First-principles data

orthorhombic SrMg<sub>2</sub>Pd (space group Cmcm), r2SCAN structure, axes a < c < b by DFT (r2SCAN) => mean Fermi velocity 6.49 ×10⁵ m/s
polar orthorhombic HfO<sub>2</sub> containing Ce on 12.5% of the cation sites in a planar arrangement, adjacent cation planes normal to the a axis being filled in turn, stress-free, Hf28Ce4O64 cell, uniform polarization reversal through the tetragonal structure by HSE06 on r²SCAN+rVV10 geometries (remark: not checked against measurements; the tetragonal structure is no minimum here, so the path may pass by others) => switching barrier 56.3 meV per formula unit
Ge(100)(2×1) with two H atoms per dimer (one on each Ge), etch step (*Ge)2(*GeH)GeH + HBr(g) → (*Ge)2(*GeH)GeBr + H2(g) (HBr replacing H), 1.28 nm² cell by r²SCAN+rVV10 (remark: this method missed its lab check on barriers; a lower path may exist) => activation barrier (from the adsorbed state) 1.06 eV, transition-state energy (relative to the separated reactants) 0.85 eV, reverse barrier (from the adsorbed products) 1.78 eV, overall barrier (largest rise from any state to a later one, desorption included) 1.06 eV
hydrogenation of the surface acac ligand to Hacac* by H<sub>2</sub>O*, leaving OH*, on Ru(10-15), Hacac: acetylacetone (enol), acac: acetylacetonate by harmonic transition-state theory on r²SCAN+rVV10//rev-vdW-DF2 (remark: the same calculation in rev-vdW-DF2 missed its lab check on barriers) => log10 of the forward rate constant in s⁻¹ (200 °C, per site at unit coverages) 6.9, log10 of the forward rate constant in s⁻¹ (300 °C, per site at unit coverages) 7.7, log10 of the forward rate constant in s⁻¹ (400 °C, per site at unit coverages) 8.2, log10 of the backward rate constant in s⁻¹ (300 °C, per site at unit coverages) 6.8
clean β-Si<sub>3</sub>N<sub>4</sub>(0001) slab, Cl atom (in BCl2; bonded to B, and to Si of the surface) of reacted BCl3 (split into BCl2 (on N and Si) and Cl (on Si)), coverage 0.67 per nm² by HSE06 ΔSCF on r²SCAN+rVV10 geometries (remark: not checked against measurements; the surface is metastable, as it has a lower form; other products may be lower) => core-level Cl 2p3/2 binding-energy shift (relative to Cl bonded to B in gaseous BCl3) 0.02 eV
V_O in a-In-Ga-O (In:Ga = 1:1), 180-atom sample no. 5 by DD-PBE0 (remark: a learned potential made the glass; not checked against measurements) => transition level below conduction band (+2/0, between each charge's most stable site) 0.18 eV
interfacial Mg in the Ru(0001)/β-Si<sub>3</sub>N<sub>4</sub>(0001) coincidence-lattice supercell, one solute atom per 1.58 nm², matched at 25:3 surface cells, rotated by 30°, Si3N4 strained by 2.6% and 2.6% by DFT (PBEsol) (remark: not checked against measurements; an idealized interface, with no sites tried inside the Si3N4) => segregation energy from a substitutional site in bulk Ru (negative if bound) (most stable site) -2.08 eV
C dangling bond back-bonded to three Si atoms near the interface of SiO<sub>2</sub> on the polar (0001) and (000-1) faces of 4H-SiC, 0.8 Å into the 4H-SiC from interface 2, the C face, (000-1), of 4H-SiC against SiO2, total charge 0, reaction: C• + HF → C-F + H by RPBE (remark: one path at one site in one model; not checked against measurements) => forward barrier 2.34 eV, reverse barrier 0.92 eV, reaction energy (final less initial state) 1.42 eV
protolysis reaction Al(CH<sub>3</sub>)<sub>2</sub>Cl(g) + HN(CH<sub>3</sub>)<sub>2</sub>(g) → Al(N(CH<sub>3</sub>)<sub>2</sub>)(CH<sub>3</sub>)<sub>2</sub>(g) + HCl(g) by PW6B95-D3(BJ)//ωB97X-D3(BJ) => reaction enthalpy at 298 K 75.4 kJ/mol
ScF3(100) at its fivefold site, reaction Sc* + F* + Al(CH3)3(g) → Sc(CH3)* + AlF(CH3)2(g) at a top Sc atom (originally bonded to 5 F), 1.62 nm² cell by r²SCAN+rVV10 (remark: not checked against measurements; a state may be metastable) => reaction energy of the ligand's uptake 0.70 eV
fluorinated m-HfO<sub>2</sub>(-111), F areal density 18.3 × 10¹⁴ cm⁻², ligand transfer F* + GaCl3 → Cl* + GaFCl2, which hands Cl to a top Hf atom (originally bonded to 5 F and 3 O), 1.31 nm² cell by transition-state theory on RPBE//r²SCAN+rVV10 (remark: r2SCAN+rVV10 missed its lab check on barriers; a higher saddle may lie on the way; other bonds change too; the products lie above the transition state; the starting site has a lower form; the surface is metastable, as it has a lower form) => log10 of the rate of crossing the barrier in s⁻¹ (from the gas at 1 Torr, per free site, 150 °C) -15.2, log10 of the rate of crossing the barrier in s⁻¹ (from the gas at 1 Torr, per free site, 250 °C) -12.2, log10 of the rate of crossing the barrier in s⁻¹ (from the gas at 1 Torr, per free site, 350 °C) -10.1
cubic Ta (tantalum) (space group Im-3m), unsupported 0.23-nm-thick nanosheet with (110) faces, made, 1 atomic layer, 300 K, current along [1-1-1] by RPBE on rescaled r²SCAN geometries (remark: not checked against measurements) => ballistic conductance per width 7.04 G₀/nm, ballistic conductance per cross-sectional area 2.31 ×10¹⁵ S/m², ratio to the bulk's ballistic conductance per area 1.37, ratio to the bulk's conductivity (at the same constant relaxation time) 1.42
aqueous conversion of [Ag(NH3)(H2O)3]⁺ (roughly tetrahedral, singlet) to [Ag(NH3)(H2O)]⁺ (linear, singlet), balanced by liquid water by ωB97M-V/SMD//B3LYP-D4 with no outer waters (remark: not checked against measurements) => standard Gibbs energy change at 25 °C -11.6 kJ/mol
HF<sub>2</sub>⁻-mediated Si–Ge bond scission in the SiGe model cluster SiHF<sub>2</sub>-GeH<sub>3</sub> in water, 3 further explicit waters, etchant at 1 mol/L, associative path by ωB97M-V/SMD//B3LYP-D4 (remark: this method missed its lab check) => electronic energy of the reactant complex relative to the separated reactants -27.4 kJ/mol, electronic energy of the first transition state relative to the separated reactants (Si-F forms) -33.3 kJ/mol, electronic energy of the first intermediate relative to the separated reactants (adduct) -70.6 kJ/mol, electronic energy of the second transition state relative to the separated reactants (Si-F forms and H transfer) -41.7 kJ/mol, electronic energy of the second intermediate relative to the separated reactants (adduct) -57.8 kJ/mol, electronic energy of the third transition state relative to the separated reactants (Si-Ge breaks) -40.9 kJ/mol
amorphous InGaZnO<sub>4</sub>, In atom (bonded to 5 O; 2.62 Å from the defect) at an O vacancy holding two H (charge 0; as two H on metals; the missing O was bonded to 3 In and 1 Zn; nearest metals In at 1.8 Å, Zn at 2.0 Å, In at 2.2 Å, In at 2.6 Å and Ga at 3.5 Å) by HSE06 on r²SCAN geometries (remark: such values missed their lab check, which had only other elements; a learned potential made the glass; includes a lasting rearrangement of the glass) => quadrupole coupling C_Q of ¹¹⁵In -246 MHz
(101) face of low cristobalite (SiO<sub>2</sub>), starting from 4.9 F nm⁻², following replacement of 0.6 O nm⁻² at a ratio of 2 F per O, 1.63 nm² cell by r²SCAN+rVV10 => highest occupied level of the slab's upper half (relative to vacuum) -9.46 eV, lowest unoccupied level of the slab's upper half (relative to vacuum) -2.34 eV
Si (silicon), Au at a substitutional site (Au<sub>Si</sub>), charge +1, spin 1, about Cs symmetry, nucleus: Si with 4 Si at 2.35 to 2.36 Å, 5.95 Å from the atom with the most spin, mean of 2 alike by PBEsol on HSE06 geometries (remark: the ground state is unsure) => net spin on the atom (in its Voronoi cell) 0.028 electrons
Mo adatom on free-standing O-doped 1H-TaS<sub>2</sub> monolayer (one upper-face S replaced by O), where it lands from below by rev-vdW-DF2 (remark: the same calculation in r2SCAN+rVV10 missed its lab check) => height above the sheet's mid-plane -2.00 Å
As-doped Ir(100) (one substitutional dopant, site 1.8 Å below the surface) by rev-vdW-DF2 (remark: the real surface reconstructs, unlike this one; metastable, as a structure with a displaced host atom lies lower) => height of As above the clean surface's top atoms -1.62 Å, displacement of As from the lattice site 0.21 Å, distance from As to the nearest Ir 2.55 Å, Bader charge of As 0.50 e, largest displacement of a host atom 0.05 Å
a shorted capacitor of polar (Pca21) ZrO2 (001) between W(110) electrodes, 8 cation planes thick, bcc W strained to fit the film, abrupt single-domain model, polarization counted from cubic fluorite by LDA on r²SCAN+rVV10 geometries (remark: the same calculation in HSE06 missed its lab check) => electron barrier (interface that the polarization points away from) 1.35 eV, electron barrier (interface that the polarization points toward) 1.45 eV, hole barrier (interface that the polarization points away from) 2.46 eV, hole barrier (interface that the polarization points toward) 2.36 eV
normal Si-O bond near the amorphous SiO<sub>2</sub>/amorphous InGaZnO<sub>4</sub> interface (model 2), 2.1 Å into the amorphous SiO2 from interface 1, total charge 0, reaction: Si-O + HCl → Si-Cl + H-O by HISS + transition-state theory with a kT/h prefactor (remark: one path at one site in one model; may include a change elsewhere in the stack; not checked against measurements) => log10 of the zero-point-corrected forward rate per second (at 125 °C) -9.1, log10 of the zero-point-corrected forward rate per second (at 400 °C) 0.1, log10 of the zero-point-corrected reverse rate per second (at 125 °C) 8.7, log10 of the zero-point-corrected reverse rate per second (at 400 °C) 10.6
the gas-phase dissociative electron attachment e⁻ + SnCl3(NH2) → SnCl3 + NH2⁻ by B2GP-PLYP-D3(BJ)//ωB97X-D3(BJ) (remark: not checked against measurements) => thermochemical threshold energy at 0 K 2.34 eV
Ni(iPr-amd)2 adsorbed on Al/Ni-terminated NiAl(110), iPr-amd: N,N'-diisopropylacetamidinate by rev-vdW-DF2 => zero-point energy change on adsorption 0 eV, net Bader charge on the adsorbate -0.90 e, work function change on adsorption (one adsorbate per 1.64 nm²) -1.33 eV, highest harmonic wavenumber of the adsorbate 3050 cm-1
CH<sub>2</sub>OH* → CHOH* + H* on Mo(111) by RPBE//rev-vdW-DF2 (remark: not checked against measurements) => reaction energy (each species adsorbed separately) 0.00 eV
Ca,Mo-codoped polar orthorhombic ZrO<sub>2</sub> (Pca2₁) with 3.12% Ca and 3.12% Mo on the cation sites, stress-free, one quasi-random Zr30CaMoO64 cell, single domain, axis 1 the long one and 3 along the polarization as counted from fluorite by hybrid DFT (HSE06) (remark: not checked against measurements) => piezoelectric constant e33 -1.74 C/m², piezoelectric constant e31 -2.83 C/m², piezoelectric constant e32 -2.07 C/m², piezoelectric constant e15 -0.48 C/m², piezoelectric constant e24 0.52 C/m²
dissociative electron attachment to gas-phase SiF<sub>3</sub>I yielding SiF<sub>2</sub>I⁻ + F by B2GP-PLYP-D3(BJ)//ωB97X-D3(BJ) (remark: not checked against measurements) => thermochemical threshold energy at 0 K 3.86 eV
copper interstitial in amorphous Zr<sub>2</sub>Al<sub>2</sub>O<sub>7</sub>, charge 0, mean over cells' lowest sites by DFT (r2SCAN) (remark: not checked against measurements; a learned potential made the glass; charge or spin leaves the guest in some cells; the glass settled further in some cells) => solution energy (against bulk Cu) 2.42 eV, solution energy (against a free Cu atom) -1.47 eV
single Nb atom on free-standing ML 1H-MoS<sub>2</sub> with an in-plane S divacancy, both vacancies in the top face at adjacent sites by rev-vdW-DF2 on r²SCAN+rVV10 geometries (remark: the same calculation in r2SCAN+rVV10 missed its lab check) => binding energy (at its deepest site, against the free atom, positive if bound) 6.57 eV, energy relative to the free atom (at the transition state for passing through) -3.00 eV, energy relative to an adatom on the pristine sheet (at its deepest site) -3.60 eV, energy relative to an adatom on the pristine sheet (at the transition state for passing through) -0.03 eV
cubic Au (gold) (space group Fm-3m), cleavage along a (111) plane doped with Sn at Au sites, 3.39 Sn per nm² or 1 per 4 primitive cells of the plane, neutral cell, cut between atomic planes 2.38 Å apart by DFT (r2SCAN) => rigid separation energy (rigidly separated, far apart) 1.393 J/m²
product complex of the gas-phase silylation Rh(acac)3 + SiH4 → Rh(SiH3)(acac)2 + Hacac, singlet; Hacac: acetylacetone (enol), acac: acetylacetonate by ωB97X-D3(BJ) => entropy at 298 K and 1 bar relative to the separated reactants -115.5 J/(mol K), O-H distance (additional bond between the two reactants) 1.61 Å, O-H Mayer bond order (additional bond between the two reactants) 0.16, total Hirshfeld charge on the first reactant's atoms -0.08 e
surface decomposition of CH<sub>3</sub>CH<sub>2</sub>CH* to CH<sub>3</sub>CH<sub>2</sub>C* + H* on the Si termination of tetragonal-phase MoSi<sub>2</sub>(112) by harmonic transition-state theory on rev-vdW-DF2 (remark: this method missed its lab check on barriers) => log10 of the forward rate constant in s⁻¹ (200 °C) 6.7, log10 of the forward rate constant in s⁻¹ (300 °C) 7.8, log10 of the forward rate constant in s⁻¹ (400 °C) 8.6, log10 of the backward rate constant in s⁻¹ (300 °C, per site at unit coverages) 4.1
unimolecular decomposition of MoBr(CO)₃(g) to Mo(CO)₃(g) and Br(g) by CCSD(T)//ωB97X-D3(BJ) (remark: not checked against measurements) => bond dissociation energy at 0 K 3.02 eV